DFT results

transition-state theory on r²SCAN+rVV10 (no better than guessing on published processes) run on bare Cu(111) versus amorphous Al2O3 with 7.2 OH per nm², initial uptake of tetrakis(tert-butoxo)hafnium with no inhibitor, precursor at 10 Pa (remark: this method missed its lab check on sticking probabilities; first steps on ideal surfaces, not a film's selectivity; one patch of a glass that a learned potential made; the slab has a lower form; this approach missed its lab check on selectivity; uptake on Al2O3 is rough) finished: log10 of the ratio of the uptake rate on Cu(111) to that on Al2O3 at 150 °C = 0.0, log10 of the ratio of the uptake rate on Cu(111) to that on Al2O3 at 250 °C = -1.0